Computed values

[r²SCAN] Ge_3≡Ge• + OH near the GeO₂/Ge(001) interface, in the germanium, 1.4 Å away from interface 2 (remark: one site in one model; the site was built around H, so may be tight; a lower structure may be missing; the passivant also bonds to other atoms; its depth differs with its charge; not checked against measurements): passivation reaction energy (negative = exothermic) with O₂ and H₂ molecules as reservoirs, E_F at mid-gap of Ge = -2.69 eV, ΔE_pass (from H₂O, 1/2 H₂ released, E_F at Ge midgap, negative if exothermic) = -0.21 eV